Computed values

compound & symmetry & case & functional & remark & highest phonon wavenumber at q = 0 (without LO–TO splitting) [cm⁻¹] \\
\hline
monoclinic Cu$_{2}$NiO$_{4}$Si & P2/m & +1.6% uniaxial strain along [001], other dimensions held & MACE-MPA-0 (machine-learned potential) & without LO-TO splitting & 688 \\
rhombohedral Ge$_{3}$Si$_{11}$ & R3m & - & PET-OMAD-S (machine-learned potential) & without LO-TO splitting & 491 \\
hexagonal LiSbSr & P-6m2 & - & PBEsol+D3 & without LO-TO splitting & 397 \\
cubic GaIr$_{2}$Zn & Fm-3m & on the lattice of ZnCo2Ga & AM05 & without LO-TO splitting & 313 \\
tetragonal C$_{3}$GeSi$_{4}$ & I-42m & - & DFT (PBEsol) & without LO-TO splitting & 736 \\
rhombohedral CsI$_{6}$LaTl$_{2}$ & R3 & on the lattice of RbLaTl2I6 & SevenNet-0 (machine-learned potential) & without LO-TO splitting & 111 \\
hexagonal HSY & P6$_{3}$/mmc & -1% biaxial strain in the (11-20) plane & hybrid DFT (HSE06) & without LO-TO splitting & 1241 \\
YIn3GaN5 & R3m & - & DFT (r2SCAN) & without LO-TO splitting & 669 \\
triclinic AsCl$_{3}$FRb & P1 & - & DFT (r2SCAN) & without LO-TO splitting & 620 \\
orthorhombic cesium nitrite (CsNO$_{2}$) & Imm2 & - & AM05 & without LO-TO splitting & 1317 \\
CaMg2H6 & P4/mmm & - & PBE0 & without LO-TO splitting & 1786 \\
tetragonal Ge$_{2}$Ru$_{2}$Y & I4/mmm & on the lattice of CaRu2Ge2 & HISS & without LO-TO splitting & 300 \\
tetragonal CdKSb & P4/nmm & - & DFT (PBEsol) & without LO-TO splitting & 147 \\
L12 Rh$_{3}$V & - & -1.2% uniaxial strain along [001] & DFT (PBEsol) & without LO-TO splitting & 240 \\
Ag2ZnTiTe4 & I-4 & - & DFT (r2SCAN) & without LO-TO splitting & 273 \\
TaV5W2 & I4/mmm & - & DFT (PBEsol) & without LO-TO splitting & 290 \\
orthorhombic CaMgO$_{6}$Pd$_{2}$ & Amm2 & - & DFT (PBEsol) & without LO-TO splitting & 676 \\
monoclinic Mo$_{2}$S$_{3}$Se & Pm & - & rVV10 & without LO-TO splitting & 427 \\
Cd3PBrI2 & Pm & - & DFT (r2SCAN) & without LO-TO splitting & 344 \\
monoclinic Ba$_{2}$BiO$_{6}$Ta & - & +1% uniaxial strain along [001] & DFT (PBEsol) & without LO-TO splitting & 754 \\
hexagonal lithium aluminum disulfide (LiAlS$_{2}$) & P6$_{3}$/mmc & - & PET-OMat-S (machine-learned potential) & without LO-TO splitting & 689 \\
rhombohedral Hg$_{4}$Se$_{3}$Te & R3m & -1.2% biaxial strain in the (11-20) plane & DFT (r2SCAN) & without LO-TO splitting & 174 \\
wurtzite MgTe & P63mc & +0.75% biaxial strain in the (0001) plane & WC & without LO-TO splitting & 257 \\
hexagonal AlHfPd$_{2}$ & P6$_{3}$/mmc & - & PET-MAD-S 1.6 (machine-learned potential) & without LO-TO splitting & 322 \\
rhombohedral Pb$_{3}$S$_{3}$SeZn & R3m & - & DFT (r2SCAN) & without LO-TO splitting & 250 \\
orthorhombic Co$_{2}$Ni$_{3}$RhZn$_{6}$ & Immm & - & DFT (PBEsol) & without LO-TO splitting & 284 \\
orthorhombic BiBrZn & Cmcm & - & DFT (LDA) & without LO-TO splitting & 198 \\
tetragonal NiPd$_{2}$Ti & P4/mmm & at 3 GPa & DFT (r2SCAN) & without LO-TO splitting & 238 \\
trigonal CGaNSi & P3m1 & on the lattice of AlSiCN & DFT (PBEsol) & without LO-TO splitting & 815 \\
tetragonal AlBa$_{3}$FO$_{4}$ & I4/mcm & - & r2SCAN+D3(BJ)-ATM & without LO-TO splitting & 706 \\
orthorhombic cobalt ditelluride (CoTe$_{2}$) & Pnnm & - & DFT (PBEsol) & without LO-TO splitting & 232 \\
hexagonal CSiTi$_{2}$ & P6$_{3}$/mmc & - & DFT (PBEsol) & without LO-TO splitting & 649 \\